transition-state theory on rev-vdW-DF2//r2SCAN+rVV10 gives the etch step (*Si)3SiH + Br2(g) → (*Si)2SiHBr + *SiBr (Br2 breaking the Si-Si back bond) on Si(111) covered by 1 ML H (one per top Si atom) (lateral cell area of 1.15 nm²) (remark: r2SCAN+rVV10 missed its lab check on barriers; a lower path may exist) a log10 of the pseudo-first-order rate constant in s⁻¹ per free site, from the gas at 1 Torr and 25 °C of -7.9, a log10 of the pseudo-first-order rate constant in s⁻¹ per free site, from the gas at 1 Torr and 250 °C of -3.6, a log10 of the pseudo-first-order rate constant in s⁻¹ per free site, from the gas at 1 Torr and 600 °C of -1.2, a log10 of the surface reaction rate constant in s⁻¹ at 25 °C, from the adsorbed state of -2.4, a log10 of the surface reaction rate constant in s⁻¹ at 250 °C, from the adsorbed state of 4.0 and a log10 of the surface reaction rate constant in s⁻¹ at 600 °C, from the adsorbed state of 7.3.
transition-state theory on RPBE//r2SCAN+rVV10 gives the reaction SiH4(g) → SiH3* + H* (dissociative adsorption; SiH3 goes to the P atom and H to the In atom) at two bonded surface atoms (bare In and bare P) on pristine InP(110) (periodic cell with a 1.47 nm² cross section) (remark: r2SCAN+rVV10 missed its lab check on barriers) a log_10 r for barrier crossing from the gas phase (r in s⁻¹ per unoccupied site, p = 1 Torr, T = 400 °C) of -6.5, a log_10 r for barrier crossing from the gas phase (r in s⁻¹ per unoccupied site, p = 1 Torr, T = 550 °C) of -4.6 and a log_10 r for barrier crossing from the gas phase (r in s⁻¹ per unoccupied site, p = 1 Torr, T = 700 °C) of -3.3.
transition-state theory on HSE06-D3(BJ)//r2SCAN+rVV10 predicts that the etch step (*O)3SiF + HBr(g) → (*O)2SiBrF + *OH (HBr breaking the Si-O back bond) on amorphous SiO2 with 4.1 OH per nm² (at the Si that starts bonded to F at 1.56, O at 1.61, O at 1.62 and O at 1.63 Å, whose 1.63 Å bond breaks, 1.45 nm² cell) (remark: r2SCAN+rVV10 missed its lab check on barriers; one patch of a glass that a learned potential made; one site of one small amorphous model; the surface is metastable, as it has a lower form) has a common logarithm of the rate in s⁻¹ per empty site for crossing the barrier from the gas at 1 Torr and 250 °C of -5.7, a common logarithm of the rate in s⁻¹ per empty site for crossing the barrier from the gas at 1 Torr and 600 °C of -2.4, a log10 k (k in s⁻¹, reaction from the adsorbed state, 25 °C) of -11.8, a log10 k (k in s⁻¹, reaction from the adsorbed state, 250 °C) of -1.8 and a log10 k (k in s⁻¹, reaction from the adsorbed state, 600 °C) of 3.5.
transition-state theory on RPBE//r2SCAN+rVV10 gives the reaction SiH2Cl2(g) → SiHCl2* + H* (dissociative adsorption) at the two atoms of one dimer (bare Ge and bare Ge) on clean Ge-terminated Si(001)-(2×1) (three Ge layers) (2.36 nm² slab cell) (remark: r2SCAN+rVV10 missed its lab check on barriers) a lg(r/s⁻¹) per free surface site, gas → TS, 1 Torr, 400 °C of -5.8, a lg(r/s⁻¹) per free surface site, gas → TS, 1 Torr, 600 °C of -4.1, a lg(r/s⁻¹) per free surface site, gas → TS, 1 Torr, 800 °C of -3.0 and a lg(r/s⁻¹) per free surface site, gas → TS, 1 Torr, 1000 °C of -2.3.
transition-state theory on r2SCAN+rVV10 gives the etch step CH3F(g) → CH3 (on 1 O) + F (on 2 Zn) (CH3F breaking its C-F bond) on clean (10-10) face of ZnO in the wurtzite structure (periodic slab with a lateral area of 1.34 nm²) (remark: not checked against measurements) a common logarithm of the rate in s⁻¹ per empty site for crossing the barrier from the gas at 1 Torr and 250 °C of -8.8, a common logarithm of the rate in s⁻¹ per empty site for crossing the barrier from the gas at 1 Torr and 600 °C of -4.0, a log10 k (k in s⁻¹, reaction from the adsorbed state, 25 °C) of -17.6, a log10 k (k in s⁻¹, reaction from the adsorbed state, 250 °C) of -4.8 and a log10 k (k in s⁻¹, reaction from the adsorbed state, 600 °C) of 2.0.
transition-state theory on r2SCAN+rVV10 predicts that the etch step *Mo + *OH + HCl(g) → *Mo-Cl + H2O(g) (HCl turning OH into H2O; once the site has reacted with 1 HCl) on Mo(110), with half a layer of O in threefold hollows (2×1) (lateral cell area of 1.12 nm²) (remark: not checked against measurements) has a log10 of the pseudo-first-order rate constant in s⁻¹ per free site, from the gas at 1 Torr and 25 °C of 4.0, a log10 of the pseudo-first-order rate constant in s⁻¹ per free site, from the gas at 1 Torr and 250 °C of 3.7, a log10 of the pseudo-first-order rate constant in s⁻¹ per free site, from the gas at 1 Torr and 600 °C of 3.7, a log10 of the surface reaction rate constant in s⁻¹ at 25 °C, from the adsorbed state of 6.4, a log10 of the surface reaction rate constant in s⁻¹ at 250 °C, from the adsorbed state of 9.3 and a log10 of the surface reaction rate constant in s⁻¹ at 600 °C, from the adsorbed state of 10.9.
transition-state theory on r2SCAN+rVV10 gives the etch step (*N)3Si(NH2) + H2O(g) → (*N)2Si(NH2)(OH) + *NH (H2O breaking the Si-N back bond) on a-Si3N4 (NH2 areal density = 4.3 nm⁻², NH areal density = 4.3 nm⁻²) (Si site with initial Si-N bond lengths of 1.72, 1.75, 1.77 and 1.77 Å, cleavage of the 1.77 Å bond, 1.16 nm² surface cell) (remark: this method missed its lab check on barriers; a lower path may exist; its edge-sharing tetrahedra may be unusually reactive; one patch of a glass that a learned potential made; one site of one small amorphous model; the surface is metastable, as it has a lower form) a common logarithm of the rate in s⁻¹ per empty site for crossing the barrier from the gas at 1 Torr and 250 °C of -14.6, a common logarithm of the rate in s⁻¹ per empty site for crossing the barrier from the gas at 1 Torr and 600 °C of -8.2, a log10 k (k in s⁻¹, reaction from the adsorbed state, 25 °C) of -26.9, a log10 k (k in s⁻¹, reaction from the adsorbed state, 250 °C) of -10.3 and a log10 k (k in s⁻¹, reaction from the adsorbed state, 600 °C) of -1.5.
transition-state theory on RPBE//r2SCAN+rVV10 predicts that the etch step (*Ge)3GeH + HCl(g) → (*Ge)3GeCl + H2(g) (HCl replacing H) on Ge(111) with a monolayer of H (one on each outermost Ge atom) (periodic slab with a lateral area of 1.25 nm²) (remark: r2SCAN+rVV10 missed its lab check on barriers) has a common logarithm of the rate in s⁻¹ per empty site for crossing the barrier from the gas at 1 Torr and 25 °C of -19.3, a common logarithm of the rate in s⁻¹ per empty site for crossing the barrier from the gas at 1 Torr and 250 °C of -9.3 and a common logarithm of the rate in s⁻¹ per empty site for crossing the barrier from the gas at 1 Torr and 600 °C of -3.9.
transition-state theory on HSE06-D3(BJ)//r2SCAN+rVV10 gives the etch step ClF3(g) → ClF2 (near the surface, with no covalent bond to it) + F (on 1 S), where the ClF2 is held as an anion (ClF3 breaking its Cl-F bond) on monolayer WS2 (periodic slab with a lateral area of 1.39 nm²) (remark: not checked against measurements) a common logarithm of the rate in s⁻¹ per empty site for crossing the barrier from the gas at 1 Torr and 25 °C of -6.0, a common logarithm of the rate in s⁻¹ per empty site for crossing the barrier from the gas at 1 Torr and 250 °C of -2.5, a common logarithm of the rate in s⁻¹ per empty site for crossing the barrier from the gas at 1 Torr and 600 °C of -0.4, a log10 k (k in s⁻¹, reaction from the adsorbed state, 25 °C) of 0.1, a log10 k (k in s⁻¹, reaction from the adsorbed state, 250 °C) of 5.6 and a log10 k (k in s⁻¹, reaction from the adsorbed state, 600 °C) of 8.6.
transition-state theory on RPBE//r2SCAN+rVV10 gives the etch step CF3I(g) → CF3 (on 1 O and 1 Ti) + I (on 1 Ti) (CF3I breaking its C-I bond) on bare rutile TiO2(110) (1.15 nm² cell) (remark: not checked against measurements; sensitive to the slab's thickness) a log10 of the pseudo-first-order rate constant in s⁻¹ per free site, from the gas at 1 Torr and 25 °C of -39.4, a log10 of the pseudo-first-order rate constant in s⁻¹ per free site, from the gas at 1 Torr and 250 °C of -21.9 and a log10 of the pseudo-first-order rate constant in s⁻¹ per free site, from the gas at 1 Torr and 600 °C of -12.3.
transition-state theory on RPBE//r2SCAN+rVV10 predicts that the ligand transfer F* + SiCl2(CH3)2 → Cl* + SiFCl(CH3)2, which hands Cl to a top Hf atom (originally bonded to 6 F) on amorphous HfF4 (1.39 nm² cell) (remark: r2SCAN+rVV10 missed its lab check on barriers; one site of one small amorphous model) has a log10 of the pseudo-first-order rate constant in s⁻¹ per free site, from the gas at 1 Torr and 150 °C of -12.5, a log10 of the pseudo-first-order rate constant in s⁻¹ per free site, from the gas at 1 Torr and 250 °C of -10.2 and a log10 of the pseudo-first-order rate constant in s⁻¹ per free site, from the gas at 1 Torr and 350 °C of -8.5.